Calculated properties

tetragonal CuAl$_{2}$ intermetallic in I4/mcm, Br at a vacancy trap on the Al sublattice, Br adjacent to 6 Al and 4 Cu by r²SCAN (remark: rough, from a coarse k-mesh) => Ω$_{rel}$ 18.0 Å^3
diamond-cubic Ge, selenium–vacancy pair (VGe–SeGe), in the lowest-energy configuration along its migration path by GGA-PBEsol (remark: the same calculation in r2SCAN missed its lab check) => relaxation volume at charge -2, Fermi level at the top of the valence band -15.1 Å^3, ΔV$_{rel}$ (q = -2, E$_{F}$ = E$_{C}$) -29.3 Å^3
bixbyite In$_{2}$O$_{3}$, bromine in an interstitial position (Br$_{i}$), in the lowest-energy configuration along its migration path by HSE (remark: a rival form or path lies close; not checked against measurements) => relaxation volume at charge +1, Fermi level at the top of the valence band 24.6 Å^3, ΔV$_{rel}$ (q = +1, E$_{F}$ = E$_{C}$) 30.5 Å^3
4H-SiC in P6$_{3}$mc, vacancy–fluorine defect pair (VSi–FC), lowest-energy structure taken separately for each charge by DD-r²SCAN (remark: not checked against measurements) => relaxation volume at charge +1, Fermi level at the top of the valence band 2.9 Å^3, ΔV$_{rel}$ (q = +1, E$_{F}$ = E$_{C}$) 3.4 Å^3, biaxial strain coefficient of the formation energy ((001) plane, tensile strain positive) in charge state +1, Fermi energy at the valence-band maximum -92 meV/%, rate of change of the formation energy with uniaxial-stress tensile strain along [100], q = +1, Fermi energy at the valence band edge, lowest value over orientations -56 meV/%, maximum strain derivative of the defect formation energy over orientations, uniaxial tension along [100], charge state +1, Fermi level at the VBM 2 meV/%
ferroelectric orthorhombic HfO$_{2}$, titanium–nitrogen defect pair (TiHf–NO), lowest-energy structure taken separately for each charge by r²SCAN (remark: not checked against measurements) => relaxation volume at charge +3, Fermi level at the top of the valence band 1.4 Å^3, ΔV$_{rel}$ (q = +3, E$_{F}$ = E$_{C}$) 6.7 Å^3, biaxial strain coefficient of the formation energy ((001) plane, tensile strain positive) in charge state +3, Fermi energy at the valence-band maximum -15 meV/%, ∂E$_{form}$/∂ε for [100] uniaxial loading with free lateral relaxation, tensile strain positive, charge +3, Fermi energy at the VBM -19 meV/%
orthorhombic Si$_{2}$N$_{2}$O in Cmc2$_{1}$, substitutional iron impurity at the silicon site (FeSi), lowest-energy structure taken separately for each charge by r²SCAN (remark: not checked against measurements) => relaxation volume at charge -2, Fermi level at the top of the valence band 16.2 Å^3, ΔV$_{rel}$ (q = -2, E$_{F}$ = E$_{C}$) -5.1 Å^3
monoclinic indium gallium zinc oxide (InGaZnO$_{4}$) in P2/m, zinc–silicon defect pair (ZnGa–SiGa), chemically ordered cations, lowest-energy relaxed structure in each charge state by HSEsol (remark: not checked against measurements) => relaxation volume in charge state 0 -0.2 Å^3, biaxial strain coefficient of the formation energy, (001) plane, tensile strain positive, charge state q = 0 84 meV/%, dE_f/dε (uniaxial stress ∥ [100], tensile ε > 0, q = 0) 33 meV/%
diamond cubic Si in Fd-3m, interstitial Sc, in its lowest form at each charge by r²SCAN => relaxation volume at charge +2, Fermi level at the top of the valence band 16.2 Å^3, ΔV$_{rel}$ (q = +2, E$_{F}$ = E$_{C}$) 10.6 Å^3, biaxial strain coefficient of the formation energy ((001) plane, tensile strain positive) in charge state +2, Fermi energy at the valence-band maximum -124 meV/%, rate of change of the formation energy with uniaxial-stress tensile strain along [110], q = +2, Fermi energy at the valence band edge, lowest value over orientations -60 meV/%, maximum strain derivative of the defect formation energy over orientations, uniaxial tension along [110], charge state +2, Fermi level at the VBM -57 meV/%
hafnon (HfSiO$_{4}$), hydrogen in an interstitial position (H$_{i}$), in the lowest-energy configuration along its migration path by GGA-PBEsol (remark: not checked against measurements) => relaxation volume at charge +1, Fermi level at the top of the valence band 1.5 Å^3, ΔV$_{rel}$ (q = +1, E$_{F}$ = E$_{C}$) 5.2 Å^3
monoclinic AuAl intermetallic in P2$_{1}$/m, gold self-interstitial (Au$_{i}$), in an interstitial hole, non-split, lowest formation energy among the sites found, unit cell with beta = 92 deg by r²SCAN => defect relaxation volume (96-site supercell) 21.7 Å^3, net atomic charge of interstitial Au from Bader analysis -1.66 e
CoSi2 in Fm-3m, Rh on Co's site by r²SCAN => defect relaxation volume (192-site supercell) 7.1 Å^3, shortest defect–Si distance 2.41 Å, Q$_{Bader}$(Rh), defect atom -1.73 e
θ-TaN in P-6m2, vacancy of Ta by r²SCAN (remark: not checked against measurements) => Ω$_{rel}$ -3.6 Å^3, defect-induced magnetic moment change ΔM 1.5 μ_B, formation energy sensitivity to equibiaxial tensile strain in the (001) plane, ∂E$_{form}$/∂ε -27 meV/%, slope of defect formation energy vs. axial tensile strain, uniaxial stress in the [100] direction -10 meV/%